Relaxed structures from a DFT study of interstitial F at the P core of the 90° Shockley partial in InP (F-43m)

They can include metastable forms and reference structures, such as a clean host or a free molecule. Learned potentials proposed many of the starting structures, and made any amorphous part.

The defect in the dipole's cell (FIn288P288, charge -2, net moment 1 μB), relaxed in r2SCAN:
577
Lattice="20.4103 -20.5032 0.021 22.9027 20.5032 -0.0398 0 0 16.707" pbc="T T T"
P 21.226 -17.523 0.02
In 23.618 -16.661 0.018
P 16.282 -14.094 0.016
In 18.7 -13.245 0.013
P 11.415 -10.656 0.021
P 18.677 -10.68 0.007
P 21.14 -7.265 0.001
In 8.951 -6.367 0.018
In 30.708 -6.426 0.014
P 30.785 -3.868 -0.001
P 8.853 -3.812 0.019
In 3.967 -2.983 0.018
In 1.133 0.425 0.045
In 8.19 0.403 0.039
P 36.877 2.938 0.009
In 39.29 3.843 -0.01
In 17.382 3.901 -0.01
P 17.445 6.443 -0.003
P 24.603 6.418 -0.012
P 31.879 6.381 0.014
In 19.837 7.283 -0.011
In 27.027 7.261 -0.007
In 34.307 7.262 -0.01
P 12.651 9.788 -0.021
P 19.842 9.832 -0.003
P 27.055 9.824 -0.008
In 15.043 10.637 0.024
In 22.239 10.692 -0.01
In 29.474 10.684 0.003
P 22.184 13.247 -0.008
P 29.44 13.248 -0.014
In 17.396 14.024 -0.014
In 24.588 14.101 -0.015
P 24.461 16.655 -0.022
In 19.639 17.497 -0.021
P 3.556 -0.444 0.088
In 31.856 3.8 0.061
P 15.004 13.182 0.078
In 14.549 0.591 0.194
In 33.187 -3.066 0.262
P 33.957 -0.614 0.851
In 12.06 0.592 1.463
P 36.038 -0.68 1.659
P 12.755 -3.719 1.929
In 12.673 -6.298 2.032
P 30.179 -0.492 1.99
P 22.948 -0.43 2.05
In 25.395 0.439 1.977
P 11.43 3.035 2.012
In 6.758 3.892 2.035
In 13.791 3.939 2.043
In 9.068 7.277 2.027
P 17.627 -17.523 2.104
In 20.028 -16.661 2.107
P 19.912 -14.102 2.099
P 27.086 -14.065 2.067
In 15.031 -13.267 2.105
In 22.316 -13.248 2.094
P 15.038 -10.683 2.096
P 22.287 -10.689 2.088
P 29.451 -10.686 2.072
In 31.862 -9.901 2.081
In 10.216 -9.761 2.118
In 17.464 -9.827 2.097
In 24.686 -9.824 2.086
P 31.845 -7.368 2.083
P 17.518 -7.258 2.099
P 24.725 -7.269 2.081
P 10.232 -7.173 2.105
In 19.944 -6.407 2.089
In 27.127 -6.418 2.079
P 27.24 -3.862 2.064
P 5.226 -3.82 2.117
P 20.098 -3.847 2.092
In 36.516 -3.172 2.099
In 22.523 -2.97 2.07
In 29.636 -3.001 2.079
In 7.648 -2.918 2.147
In 15.281 -2.93 2.058
P 15.91 -0.444 2.115
In 18.282 0.424 2.104
In 40.808 0.415 2.122
P 4.397 2.973 2.08
P 18.511 2.981 2.078
P 25.716 2.988 2.052
In 35.518 3.737 2.089
In 28.181 3.813 2.062
In 20.905 3.854 2.078
P 35.509 6.34 2.064
P 21.008 6.411 2.081
P 28.248 6.386 2.073
P 13.845 6.471 2.076
In 30.683 7.24 2.119
In 16.249 7.264 2.086
In 23.411 7.277 2.08
P 16.246 9.807 2.106
P 23.438 9.836 2.082
P 30.706 9.825 2.091
In 18.637 10.665 2.089
In 25.85 10.694 2.081
P 18.582 13.212 2.092
P 25.813 13.255 2.078
In 20.965 14.094 2.081
In 28.228 14.124 2.081
P 20.83 16.644 2.076
In 23.216 17.511 2.061
P 22.831 20.055 2.066
In 34.221 -6.523 2.215
In 4.796 0.427 2.15
P 33.01 2.961 2.181
P 7.25 -0.379 2.261
P 34.146 -3.991 2.395
In 32.58 0.475 2.747
P 12.325 -0.422 3.855
In 28.87 0.401 3.977
In 36.686 0.448 3.967
F 34.421 0.767 3.971
P 30.617 -4.088 4.149
In 26.089 -2.987 4.141
In 11.646 -2.886 4.09
P 26.463 -0.444 4.106
P 39.437 -0.426 4.082
P 14.928 2.97 4.117
P 36.844 2.996 4.142
P 7.88 3.1 4.145
In 24.515 3.849 4.145
In 39.28 3.815 4.138
In 10.271 3.933 4.112
P 10.26 6.474 4.117
P 21.228 -17.528 4.193
In 23.624 -16.67 4.191
P 16.273 -14.116 4.185
P 23.505 -14.114 4.182
In 18.688 -13.258 4.184
In 25.899 -13.26 4.173
P 11.421 -10.675 4.197
P 18.675 -10.694 4.179
P 25.851 -10.709 4.172
In 28.249 -9.882 4.165
In 13.835 -9.77 4.176
In 21.087 -9.839 4.176
P 21.138 -7.279 4.172
P 28.242 -7.344 4.168
P 13.861 -7.183 4.153
In 30.656 -6.601 4.177
In 16.312 -6.368 4.183
In 23.543 -6.408 4.165
In 9.031 -6.239 4.198
P 23.682 -3.852 4.156
P 37.702 -3.909 4.211
P 16.433 -3.804 4.189
P 9.069 -3.633 4.204
In 3.933 -2.993 4.192
In 18.9 -2.968 4.174
In 40.033 -2.922 4.163
P 3.537 -0.451 4.184
P 19.365 -0.436 4.231
In 1.122 0.418 4.172
In 14.721 0.397 4.192
In 21.797 0.433 4.169
P 29.371 2.934 4.167
P 22.093 2.985 4.159
In 17.316 3.831 4.158
P 17.411 6.389 4.175
P 24.622 6.414 4.159
P 31.879 6.365 4.232
In 34.314 7.237 4.166
In 12.657 7.284 4.164
In 19.806 7.252 4.169
In 27.045 7.271 4.161
P 12.643 9.82 4.167
P 19.826 9.807 4.176
P 27.083 9.843 4.163
In 15.05 10.616 4.202
In 22.222 10.679 4.169
In 29.505 10.729 4.174
P 22.17 13.234 4.168
P 29.511 13.312 4.162
In 17.389 14.05 4.188
In 24.571 14.093 4.162
P 24.434 16.646 4.153
In 31.868 3.781 4.307
P 15.022 13.149 4.252
In 8.368 0.583 4.388
In 32.896 -3.118 4.486
P 32.135 -0.665 5.122
In 10.852 0.585 5.654
P 30.086 -0.688 5.952
In 40.755 0.401 6.13
P 27.146 -3.925 6.249
In 29.541 -3.179 6.23
In 22.53 -2.981 6.249
P 36.152 -0.519 6.235
In 25.375 0.449 6.225
P 11.438 3.034 6.176
P 25.699 2.995 6.243
In 20.896 3.837 6.243
In 28.148 3.834 6.23
In 13.827 3.856 6.221
P 13.839 6.411 6.235
In 9.067 7.268 6.218
In 23.409 7.262 6.245
In 25.847 10.677 6.25
P 25.802 13.237 6.245
In 20.96 14.106 6.249
In 28.216 14.101 6.243
P 20.819 16.659 6.229
In 23.206 17.525 6.236
P 22.823 20.07 6.207
P 17.594 -17.533 6.271
In 20.004 -16.68 6.275
P 19.896 -14.116 6.275
P 27.083 -14.074 6.274
In 22.302 -13.265 6.271
In 15.066 -13.237 6.273
P 15.051 -10.663 6.259
P 22.27 -10.705 6.268
P 29.448 -10.692 6.256
In 31.854 -9.885 6.281
In 10.219 -9.771 6.285
In 17.476 -9.823 6.266
In 24.668 -9.845 6.258
P 31.839 -7.352 6.289
P 17.529 -7.261 6.257
P 24.691 -7.293 6.259
P 10.232 -7.181 6.282
In 27.094 -6.473 6.258
In 19.952 -6.41 6.259
In 12.672 -6.303 6.266
P 20.105 -3.854 6.251
P 5.203 -3.849 6.268
P 12.744 -3.718 6.271
In 36.494 -3.048 6.285
In 7.612 -2.925 6.268
In 15.25 -2.915 6.3
P 6.996 -0.437 6.318
P 22.961 -0.444 6.251
In 4.625 0.418 6.303
In 18.125 0.429 6.304
P 4.384 2.977 6.264
P 18.489 2.975 6.251
In 35.622 3.824 6.268
In 6.756 3.88 6.26
P 21.003 6.398 6.253
P 28.24 6.402 6.256
P 35.552 6.398 6.258
In 16.233 7.249 6.265
In 30.672 7.261 6.302
P 16.24 9.795 6.291
P 23.435 9.823 6.252
P 30.702 9.839 6.27
In 18.631 10.658 6.265
P 18.583 13.206 6.273
In 34.23 -6.527 6.354
P 15.664 -0.378 6.416
P 33.205 2.931 6.392
P 34.175 -4 6.463
In 33.797 0.419 6.694
P 10.58 -0.439 8.03
In 29.124 0.408 8.179
In 25.89 -13.214 8.347
P 25.865 -10.667 8.348
In 28.27 -9.838 8.342
P 28.286 -7.29 8.348
P 13.894 -7.235 8.33
P 30.737 -3.915 8.346
P 16.486 -3.846 8.344
P 23.683 -3.847 8.346
In 18.931 -2.99 8.347
In 26.092 -2.97 8.339
In 11.271 -2.907 8.262
P 19.37 -0.456 8.339
P 26.627 -0.444 8.254
P 39.746 -0.448 8.314
In 21.777 0.434 8.321
In 37.329 0.37 8.3
P 36.87 2.928 8.346
P 7.937 2.977 8.325
P 22.078 2.984 8.335
P 29.4 2.956 8.299
P 15.007 3.104 8.333
In 39.277 3.832 8.332
In 10.297 3.89 8.275
In 17.382 3.9 8.344
In 24.499 3.855 8.33
P 10.258 6.436 8.3
P 24.604 6.413 8.34
In 12.659 7.247 8.322
In 19.836 7.283 8.343
In 27.029 7.255 8.345
P 12.65 9.786 8.334
P 27.055 9.819 8.344
In 22.237 10.695 8.339
P 22.18 13.25 8.335
P 29.44 13.245 8.34
In 24.583 14.103 8.332
P 24.454 16.658 8.318
In 19.622 17.504 8.331
P 21.216 -17.528 8.365
In 23.609 -16.668 8.367
P 16.277 -14.102 8.367
P 23.508 -14.108 8.359
In 18.693 -13.25 8.365
P 11.416 -10.674 8.379
P 18.672 -10.685 8.36
In 13.842 -9.809 8.355
In 21.085 -9.832 8.357
P 21.132 -7.271 8.355
In 30.688 -6.461 8.369
In 8.951 -6.369 8.372
In 16.334 -6.401 8.35
In 23.541 -6.407 8.351
P 37.674 -3.913 8.376
P 8.853 -3.814 8.371
In 3.96 -2.981 8.363
P 3.536 -0.444 8.424
In 1.104 0.418 8.354
In 8.19 0.402 8.389
In 31.89 3.755 8.439
P 31.885 6.347 8.384
P 17.444 6.443 8.353
In 34.31 7.238 8.352
P 19.841 9.832 8.353
In 15.042 10.635 8.379
In 29.474 10.681 8.36
P 14.999 13.177 8.433
In 17.379 14.051 8.358
In 14.549 0.591 8.548
In 33.116 -3.046 8.577
P 33.816 -0.631 9.091
In 12.06 0.592 9.816
P 35.952 -0.531 10.237
P 12.755 -3.722 10.283
In 25.391 0.436 10.339
P 27.086 -14.066 10.42
In 22.316 -13.25 10.447
P 22.284 -10.692 10.442
P 29.453 -10.685 10.426
In 31.864 -9.897 10.437
In 24.683 -9.829 10.44
P 31.851 -7.365 10.439
P 24.716 -7.275 10.437
In 19.941 -6.41 10.445
In 27.117 -6.43 10.433
In 12.672 -6.302 10.385
P 27.215 -3.875 10.425
P 20.095 -3.849 10.449
In 22.521 -2.973 10.431
In 29.615 -3.047 10.431
In 15.281 -2.932 10.411
P 30.003 -0.507 10.364
P 22.946 -0.433 10.408
In 40.87 0.433 10.417
P 4.394 2.973 10.429
P 11.43 3.035 10.366
P 18.511 2.979 10.431
P 25.714 2.985 10.408
In 35.562 3.685 10.448
In 20.905 3.85 10.428
In 28.178 3.808 10.41
In 6.756 3.891 10.387
In 13.791 3.94 10.398
P 35.508 6.301 10.428
P 21.009 6.407 10.432
P 28.247 6.382 10.427
P 13.845 6.473 10.431
In 9.068 7.278 10.381
In 16.248 7.266 10.442
In 23.41 7.276 10.429
P 23.437 9.836 10.43
P 30.706 9.815 10.446
In 18.635 10.669 10.442
In 25.848 10.694 10.43
P 18.583 13.217 10.445
P 25.811 13.256 10.424
In 20.968 14.089 10.428
In 28.225 14.127 10.43
P 20.838 16.639 10.414
In 23.222 17.506 10.408
P 22.869 20.054 10.41
P 17.62 -17.516 10.455
In 20.025 -16.66 10.456
P 19.912 -14.102 10.451
In 15.025 -13.281 10.458
P 15.035 -10.695 10.45
In 10.215 -9.768 10.47
In 17.46 -9.833 10.45
P 17.515 -7.263 10.453
P 10.231 -7.179 10.458
P 5.223 -3.817 10.463
In 36.501 -3.019 10.462
In 7.645 -2.916 10.497
P 15.912 -0.446 10.468
In 4.788 0.426 10.487
In 18.285 0.422 10.455
In 30.685 7.227 10.475
P 16.246 9.809 10.462
In 34.225 -6.497 10.561
P 7.244 -0.378 10.608
P 33.041 2.859 10.579
P 34.16 -3.969 10.698
In 32.355 0.363 10.905
P 12.324 -0.422 12.207
In 37.218 0.412 12.319
In 11.644 -2.886 12.441
In 28.829 0.421 12.404
P 21.229 -17.523 12.545
In 23.626 -16.667 12.543
P 16.284 -14.103 12.541
P 23.51 -14.11 12.535
In 18.699 -13.25 12.538
In 25.903 -13.255 12.526
P 11.42 -10.683 12.549
P 18.679 -10.688 12.534
P 25.857 -10.703 12.526
In 28.255 -9.873 12.518
In 13.833 -9.774 12.528
In 21.091 -9.835 12.531
P 21.14 -7.276 12.528
P 28.252 -7.334 12.522
P 13.86 -7.187 12.507
In 30.666 -6.587 12.53
In 16.31 -6.37 12.537
In 23.545 -6.406 12.523
In 9.029 -6.237 12.548
P 30.648 -4.069 12.504
P 23.684 -3.851 12.518
P 37.705 -3.881 12.54
P 16.431 -3.805 12.543
In 3.938 -2.993 12.543
In 18.898 -2.969 12.53
In 26.093 -2.99 12.512
P 3.555 -0.449 12.535
P 26.438 -0.444 12.485
P 39.696 -0.437 12.492
In 1.15 0.429 12.517
In 14.72 0.397 12.544
In 21.795 0.432 12.526
P 29.361 2.943 12.527
P 14.928 2.969 12.47
P 22.09 2.984 12.512
P 36.871 2.966 12.529
P 7.879 3.102 12.498
In 17.316 3.83 12.511
In 39.291 3.835 12.503
In 10.27 3.936 12.466
In 24.51 3.851 12.498
P 17.411 6.388 12.528
P 24.618 6.415 12.511
P 10.262 6.478 12.471
In 19.807 7.248 12.519
In 34.313 7.226 12.516
In 12.659 7.29 12.519
In 27.04 7.274 12.51
P 12.647 9.827 12.523
P 19.83 9.802 12.523
P 27.081 9.846 12.513
In 22.225 10.676 12.52
In 29.502 10.734 12.521
P 22.175 13.231 12.517
P 29.508 13.316 12.511
In 17.391 14.074 12.533
In 24.575 14.09 12.512
P 24.441 16.644 12.502
In 19.654 17.528 12.503
P 9.067 -3.631 12.555
P 19.364 -0.437 12.585
P 31.882 6.338 12.585
In 15.052 10.632 12.556
P 15.025 13.168 12.601
In 8.362 0.584 12.738
In 31.871 3.746 12.66
In 32.945 -3.117 12.791
P 32.272 -0.63 13.425
In 10.848 0.585 14.005
P 30.204 -0.629 14.293
P 36.181 -0.476 14.464
P 11.437 3.034 14.529
P 17.613 -17.517 14.638
In 20.022 -16.663 14.636
P 19.909 -14.102 14.63
P 27.086 -14.069 14.628
In 22.315 -13.253 14.626
In 15.072 -13.229 14.628
P 15.053 -10.657 14.613
P 22.282 -10.693 14.621
P 29.455 -10.682 14.61
In 31.859 -9.87 14.636
In 10.217 -9.765 14.632
In 17.479 -9.819 14.62
In 24.681 -9.83 14.611
P 17.53 -7.258 14.611
P 24.712 -7.277 14.613
P 31.852 -7.333 14.644
P 10.23 -7.177 14.632
In 19.954 -6.407 14.615
In 27.116 -6.446 14.612
In 12.671 -6.301 14.618
P 20.105 -3.852 14.607
P 27.203 -3.895 14.607
P 5.203 -3.847 14.623
P 12.742 -3.717 14.623
In 29.603 -3.119 14.579
In 22.529 -2.979 14.609
In 36.519 -3.022 14.62
In 7.613 -2.923 14.622
P 22.953 -0.441 14.614
In 40.906 0.436 14.557
In 25.363 0.455 14.602
P 4.385 2.98 14.618
P 18.488 2.975 14.604
P 25.689 3.001 14.598
In 20.895 3.838 14.597
In 28.133 3.847 14.585
In 35.654 3.841 14.635
In 6.758 3.884 14.614
In 13.827 3.855 14.573
P 13.84 6.411 14.588
P 21.003 6.399 14.606
P 28.235 6.412 14.607
P 35.556 6.409 14.613
In 9.071 7.276 14.572
In 16.233 7.251 14.617
In 23.408 7.264 14.599
In 30.666 7.271 14.638
P 16.241 9.799 14.642
P 23.435 9.824 14.606
P 30.699 9.846 14.615
In 18.635 10.652 14.61
In 25.847 10.679 14.603
P 18.594 13.199 14.606
P 25.803 13.238 14.599
In 20.974 14.091 14.607
In 28.216 14.104 14.596
P 20.845 16.643 14.595
In 23.231 17.515 14.596
P 22.921 20.068 14.585
In 34.243 -6.506 14.708
In 15.248 -2.915 14.653
P 6.997 -0.435 14.674
In 4.627 0.421 14.663
In 18.122 0.43 14.657
P 34.196 -3.967 14.811
P 15.661 -0.378 14.768
P 33.23 2.934 14.76
In 33.882 0.446 15.125
P 10.579 -0.438 16.382
In 37.399 0.407 16.498
In 11.271 -2.906 16.615
P 26.658 -0.434 16.607
In 29.174 0.411 16.568
P 29.388 2.968 16.645
In 10.297 3.89 16.628
P 23.515 -14.1 16.715
In 25.897 -13.204 16.701
P 25.877 -10.655 16.702
In 13.844 -9.8 16.708
In 21.091 -9.827 16.71
In 28.281 -9.82 16.695
P 28.307 -7.268 16.702
P 13.894 -7.229 16.683
In 16.334 -6.398 16.704
In 23.55 -6.401 16.703
P 37.698 -3.941 16.695
P 16.484 -3.844 16.698
P 23.7 -3.84 16.696
In 18.929 -2.988 16.7
In 26.111 -2.958 16.689
P 19.364 -0.454 16.695
P 39.784 -0.449 16.66
In 21.768 0.439 16.679
P 7.937 2.978 16.679
P 22.075 2.988 16.691
P 15.007 3.103 16.685
In 24.496 3.862 16.687
P 10.259 6.437 16.652
In 12.66 7.248 16.674
